Computed values

With r2SCAN-D4//ωB97X-D3(BJ), we obtain for the gas-phase dissociative ionization e⁻ + La(iPr-fmd)3 → La(iPr-fmd)2⁺ + iPr-fmd + 2 e⁻ (iPr-fmd: N,N'-diisopropylformamidinato) (remark: not checked against measurements) an Eth (thermochemical, 0 K) of 8.73 eV.
Calculations on the gas-phase dissociative ionization e⁻ + VEt4 → VEt3 + C2H5⁺ + 2 e⁻ with r2SCAN-D4//ωB97X-D3(BJ) (remark: not checked against measurements) yield an Eth (thermochemical, 0 K) of 10.26 eV.
Calculations on the gas-phase dissociative electron attachment e⁻ + Te(NEt2)(OH) → Te(NEt2) + OH⁻ with ωB97M-V//ωB97X-D3(BJ) (remark: not checked against measurements) yield an Eth (thermochemical, 0 K) of 1.00 eV.
With CCSD(T)//ωB97X-D3(BJ), we obtain for the gas-phase dissociative ionization e⁻ + Ir(acac) → Ir + acac⁺ (rearranged) + 2 e⁻ (acac: acetylacetonato) (remark: not checked against measurements; some of this molecule's thresholds have a large triples correction; includes a large, rough spin-orbit shift) an Eth (thermochemical, 0 K) of 11.67 eV.
Calculations on the gas-phase ion-pair formation e⁻ + LaCl2(OtBu) → LaCl2⁺ + OtBu⁻ + e⁻ with PBE0-D3(BJ)//ωB97X-D3(BJ) (remark: not checked against measurements) yield an Eth (thermochemical, 0 K) of 9.18 eV.
With CCSD(T)//ωB97X-D3(BJ), we obtain for electron-impact ion-pair formation from gas-phase Co(SiCl₃)(CO) producing Co(SiCl₃)⁻ and CO⁺ (remark: not checked against measurements; a ground state's spin is unsure) an Eth (thermochemical, 0 K) of 13.92 eV.
Calculations on the gas-phase ion-pair formation e⁻ + VH(NHMe)3 → VH(NHMe)2⁻ + NHMe⁺ (rearranged) + e⁻ with B2GP-PLYP-D3(BJ)//ωB97X-D3(BJ) (remark: not checked against measurements) yield an Eth (thermochemical, 0 K) of 8.73 eV.
Calculations on the gas-phase dissociative electron attachment e⁻ + Pt(OH)(dmap) → Pt(dmap) + OH⁻ (dmap: 1-dimethylamino-2-propoxo) with r2SCAN-D4//ωB97X-D3(BJ) (remark: not checked against measurements) yield an Eth (thermochemical, 0 K) of 2.54 eV.
Calculations on the gas-phase dissociative ionization e⁻ + Se(NMe2) → Se + NMe2⁺ (rearranged) + 2 e⁻ with PBE0-D3(BJ)//ωB97X-D3(BJ) (remark: not checked against measurements) yield an Eth (thermochemical, 0 K) of 8.41 eV.
With ωB97M-V//ωB97X-D3(BJ), we obtain for the gas-phase dissociative ionization Pd(OH)(hfac) + e⁻ → Pd(OH) + hfac⁺ (rearranged) + 2 e⁻ (hfac: hexafluoroacetylacetonato) (remark: not checked against measurements) an Eth (thermochemical, 0 K) of 12.83 eV.
With CCSD(T)//ωB97X-D3(BJ), we obtain for electron attachment to isolated Mg(OH)(pentane-2,4-dionato) followed by cleavage to neutral Mg(OH) and the pentane-2,4-dionate anion (acac: acetylacetonato) (remark: not checked against measurements) an Eth (thermochemical, 0 K) of 2.47 eV.
With CCSD(T)//ωB97X-D3(BJ), we obtain for the gas-phase dissociative ionization e⁻ + FeI(CO)3 → FeI(CO)2 + CO⁺ + 2 e⁻ (remark: not checked against measurements; some of this molecule's thresholds have a large triples correction; a ground state's spin is unsure) an Eth (thermochemical, 0 K) of 15.11 eV.
With PBE0-D3(BJ)//ωB97X-D3(BJ), we obtain for the gas-phase ion-pair formation e⁻ + TiH(vinyl)3 → Ti(vinyl)3⁺ + H⁻ + e⁻ (remark: not checked against measurements) an Eth (thermochemical, 0 K) of 7.97 eV.
With PBE0-D3(BJ)//ωB97X-D3(BJ), we obtain for the gas-phase ion-pair formation e⁻ + W(CO)5(PMe3) → W(CO)4(PMe3)⁻ + CO⁺ + e⁻ (remark: not checked against measurements) an Eth (thermochemical, 0 K) of 14.45 eV.
Calculations on the gas-phase dissociative ionization e⁻ + Fe(CO)3(NCMe) → Fe(CO)2(NCMe)⁺ (rearranged) + CO + 2 e⁻ (NCMe: acetonitrile) with ωB97M-V//ωB97X-D3(BJ) (remark: not checked against measurements; far from the other functionals) yield an Eth (thermochemical, 0 K) of 6.75 eV.
Calculations on the gas-phase dissociative ionization e⁻ + SbCl2(SMe) → SbCl2 + SMe⁺ (rearranged) + 2 e⁻ with CCSD(T)//ωB97X-D3(BJ) (remark: not checked against measurements) yield an Eth (thermochemical, 0 K) of 10.41 eV.
Calculations on the gas-phase dissociative electron attachment e⁻ + NiH(dmamp) → NiH + dmamp⁻ (dmamp: 1-dimethylamino-2-methyl-2-propoxo) with PBE0-D3(BJ)//ωB97X-D3(BJ) (remark: not checked against measurements) yield an Eth (thermochemical, 0 K) of 1.80 eV.
Calculations on the gas-phase ion-pair formation e⁻ + BMe2(NiPr2) → BMe(NiPr2)⁺ + CH3⁻ + e⁻ with ωB97M-V//ωB97X-D3(BJ) (remark: not checked against measurements) yield an Eth (thermochemical, 0 K) of 9.32 eV.
With B2GP-PLYP-D3(BJ)//ωB97X-D3(BJ), we obtain for the gas-phase dissociative electron attachment e⁻ + CrO2H(NMe2) → Cr(O)H(NMe2) + O⁻ (remark: not checked against measurements; the double hybrid and the other functionals disagree; spin-contaminated) an Eth (thermochemical, 0 K) of 5.43 eV.
Calculations on the gas-phase dissociative ionization e⁻ + MoCl4(thf)2 → MoCl3(thf)2⁺ + Cl + 2 e⁻ (thf: tetrahydrofuran) with B2GP-PLYP-D3(BJ)//ωB97X-D3(BJ) (remark: not checked against measurements) yield an Eth (thermochemical, 0 K) of 9.16 eV.
Calculations on the gas-phase ion-pair formation e⁻ + Sn(NMe2)2 → Sn(NMe2)⁻ + NMe2⁺ (rearranged) + e⁻ with B2GP-PLYP-D3(BJ)//ωB97X-D3(BJ) (remark: not checked against measurements) yield an Eth (thermochemical, 0 K) of 7.72 eV.
Calculations on the gas-phase ion-pair formation e⁻ + ZnCpMe → ZnMe⁺ + Cp⁻ + e⁻ with CCSD(T)//ωB97X-D3(BJ) (remark: not checked against measurements) yield an Eth (thermochemical, 0 K) of 8.82 eV.
With ωB97M-V//ωB97X-D3(BJ), we obtain for the gas-phase dissociative electron attachment e⁻ + Ru(CO)2(tBu-dad) → Ru(CO)2 + tBu-dad⁻ (tBu-dad: 1,4-di-tert-butyl-1,4-diazabutadiene) (remark: not checked against measurements; a ground state's spin is unsure) an Eth (thermochemical, 0 K) of 2.59 eV.
With ωB97M-V//ωB97X-D3(BJ), we obtain for the gas-phase dissociative ionization e⁻ + BH(tBu)2 → B(tBu)2 + H⁺ + 2 e⁻ (remark: not checked against measurements) an Eth (thermochemical, 0 K) of 17.90 eV.
Calculations on the gas-phase ion-pair formation e⁻ + CrO2(NEtMe)2 → CrO2(NEtMe)⁻ + NEtMe⁺ (rearranged) + e⁻ with PBE0-D3(BJ)//ωB97X-D3(BJ) (remark: not checked against measurements; the double hybrid and the other functionals disagree) yield an Eth (thermochemical, 0 K) of 5.45 eV.
With PBE0-D3(BJ)//ωB97X-D3(BJ), we obtain for the gas-phase ion-pair formation e⁻ + VH(vinyl)3 → VH(vinyl)2⁺ (rearranged) + C2H3⁻ + e⁻ (remark: not checked against measurements) an Eth (thermochemical, 0 K) of 7.20 eV.
With ωB97M-V//ωB97X-D3(BJ), we obtain for the gas-phase ion-pair formation e⁻ + LaCl3(NMe3) → LaCl2(NMe3)⁺ + Cl⁻ + e⁻ (remark: not checked against measurements) an Eth (thermochemical, 0 K) of 7.05 eV.
With B2GP-PLYP-D3(BJ)//ωB97X-D3(BJ), we obtain for the gas-phase dissociative ionization e⁻ + GaMe2(iPr-amd) → GaMe(iPr-amd)⁺ + CH3 + 2 e⁻ (iPr-amd: N,N'-diisopropylacetamidinato) (remark: not checked against measurements) an Eth (thermochemical, 0 K) of 8.24 eV.
Calculations on the gas-phase dissociative electron attachment e⁻ + TiCl4(NH3) → TiCl3(NH3)⁻ + Cl with CCSD(T)//ωB97X-D3(BJ) (remark: not checked against measurements; a large triples correction) yield an Eth (thermochemical, 0 K) of 2.00 eV.
With r2SCAN-D4//ωB97X-D3(BJ), we obtain for the gas-phase dissociative electron attachment e⁻ + SiCl₃(hmds) → SiCl₃⁻ + hmds (hmds: bis(trimethylsilyl)amido) (remark: not checked against measurements) an Eth (thermochemical, 0 K) of 1.72 eV.
Calculations on the gas-phase ion-pair formation e⁻ + Hdmamp → (CH3)2NCH2C(CH3)2⁺ (rearranged) + OH⁻ + e⁻ (parent molecule: 1-dimethylamino-2-methyl-2-propanol) with CCSD(T)//ωB97X-D3(BJ) (remark: not checked against measurements) yield an Eth (thermochemical, 0 K) of 7.71 eV.
With B2GP-PLYP-D3(BJ)//ωB97X-D3(BJ), we obtain for the gas-phase dissociative ionization e⁻ + BMe3(PMe3) → BMe3⁺ + PMe3 + 2 e⁻ (remark: not checked against measurements) an Eth (thermochemical, 0 K) of 10.53 eV.